Computed values

[TASK] Bi2PoSe2 (R3m), two-dimensional (2D) nanosheet, 2 ML: directionally averaged hole effective mass (harmonic mean) = 0.788 m0
[PBEsol] Nb2Ir2In (P4/mbm), Sn_In, 1 out of 6: DOS within ~0.4 eV of EF = 0.516 states/eV per atom
[LDA+U] cation-ordered rock-salt Li3NbO4, Ge_Nb, 1 out of 4: calculated largest gap near EF = 3.676 eV, calculated HOMO-LUMO energy gap ΔEHL = 0.000 eV
[r2SCAN-L] La3Y2 (R-3m): DOS within ~0.2 eV of EF = 1.505 states/eV per atom
[r2SCAN] TaW(311) slab (Fd-3m), 5.8 Å thin film: work function Φ = 3.98 eV
[PBEsol] Cu3VS2Se2 (Cmm2): average volume per atom = 19.9 Å³ per atom
[rMS-RPBEl] In2Se (P-3m1) (remark: doubtful: it includes the strain energy of another functional's geometry): E_f = -0.23 eV per atom
[optB88-vdW] SnTe2 (P63mc) (remark: doubtful: it relaxed to a cell whose proportions differ from the given one's by over 8%): DOS within ~0.4 eV of EF = 0.662 states/eV per atom